hybrid DFT (HSE06) gives substitutional P on a threefold-coordinated Si site with three C neighbors near the 4H-SiC/SiO2 interface (polar faces) (at a depth of 0.8 Å in 4H-SiC, measured from interface 1 between its Si face (0001) and SiO2) (remark: one site in one model; shallow levels aren't counted) a favoured charge state with the Fermi energy at the 4H-SiC VBM of 1 e and a stable defect charge in the n-type limit (EF = E_CBM) of 4H-SiC of 0.00 e.